Crystal	System	Method	Remark	⁷³Ge Fermi contact hyperfine interaction [MHz]	Uniaxial part (A∥ − A_iso)/2 of the Ge-73 hyperfine tensor [MHz]
diamond-cubic Ge	substitutional mercury dopant, at the measured lattice, charge 0, spin 1, about C3v symmetry, nucleus: Ge with 4 Ge at 2.45 Å, 6.19 Å from the atom with the most spin, mean of 6 alike	PBEsol on HSE06 geometries	the ground state is unsure; probably depends on the cell's size; sensitive to the k-mesh; the isotropic part lacks core polarization	-1.81	-0.85